We ran PBEsol ΔSCF on HSE06 geometries on a Ge atom (bonded to 3 Si at 2.39 to 2.47 Å; 2.0 Å from the defect's centre; 6.6 Å into the Si0.75Ge0.25 from the interface) at a Ge vacancy (charge -1; spin moment 1 μB; 7.7 Å into the Si0.75Ge0.25 from the interface) in a stack of SiO2 on Si0.75Ge0.25(001) strained to Si (remark: atoms' shifts narrowly missed their lab check; one small model of the interface; the alloy is an ordered stand-in; the mean of any spin-split line) and found that its Ge 2p BE shift (reference: mean line position inside defect-free Si₀.₇₅Ge₀.₂₅) is -0.68 eV.
We ran PBEsol ΔSCF on HSE06 geometries on a Ge atom (bonded to 3 Si at 2.39 to 2.48 Å; 2.0 Å from the defect's centre; 7.8 Å into the Si0.5Ge0.5 from the other interface) at a Si vacancy (charge -2; 7.7 Å into the Si0.5Ge0.5 from the interface) in a stack of pseudomorphic Si₀.₅Ge₀.₅/Si(001) (remark: atoms' shifts narrowly missed their lab check; one small model of the interface; not converged with the cell's size) and found that its Ge 2p BE shift (reference: mean line position inside defect-free Si₀.₅Ge₀.₅) is -0.89 eV, its initial-state Ge 2p CLS vs. the mean line of the defect-free Si₀.₅Ge₀.₅ interior is -0.70 eV and its screening contribution to the Ge 2p core-level shift, referenced to the average inside the Si₀.₅Ge₀.₅ without the defect is -0.19 eV.
When a V(Ge)-Ga(Ge) pair in diamond-cubic Ge (Fd-3m) (at the measured lattice, charge -3, atom: Ge with 4 Ge at 2.49 to 3.20 Å, 2.0 Å from the defect) is calculated with HSE06 ΔSCF on r2SCAN geometries (remark: such values missed their lab check; one k-point can split like atoms by about 0.3 eV), the Ge 2p core-level shift relative to the perfect crystal is -1.20 eV.
We ran r2SCAN ΔSCF on HSE06 geometries on a Ge atom (bonded to 1 N at 1.92 Å and 3 Ge at 2.43 to 2.54 Å; bonded to the added N; 1.9 Å into the Ge from the interface) at a Ge dangling bond (backed by three Ge) with N in place of the Ge (charge 0; 1.1 Å into the Ge from the interface) in a stack of Al2O3 on Ge(001) (remark: atoms' shifts narrowly missed their lab check; one small model of the interface) and found that its Ge 2p core-level binding-energy shift ΔE_B from the average peak position inside the pristine germanium is 0.17 eV.